[DFT (LDA)] Ba2Zr3O8 in C2/m, #12: calculated smallest direct gap = 4.021 eV
[hybrid DFT (HSE06)] CsRbAuCl(11-20) surface in R3m, #160, 9.6 Å thick layer: calculated smallest direct gap = 3.198 eV
[hybrid DFT (HSE06)] In2Ga3PSb4(11-20) surface in R3m, #160, 6.5 Å thick layer: calculated smallest direct gap = 0.944 eV
[hybrid DFT (HSE06)] KBH4 in P42/nmc, (100) surface, 7.0 Å film: calculated smallest direct gap = 6.226 eV
[DFT (r2SCAN)] CaBi2F8(101) surface in I4/mmm, #139, 10.0 Å thick layer: calculated smallest direct gap = 4.959 eV
[hybrid DFT (HSE06)] CuInSTe(010) surface in Cc, #9, 4.1 Å thick layer: calculated smallest direct gap = 2.240 eV
[MS0] TaIrO4 in C2/m, (100) surface, 17.8 Å film: calculated smallest direct gap = 1.007 eV
[r2SCAN+rVV10] InAl2AsSb2 in Imm2, #44: calculated smallest direct gap = 1.188 eV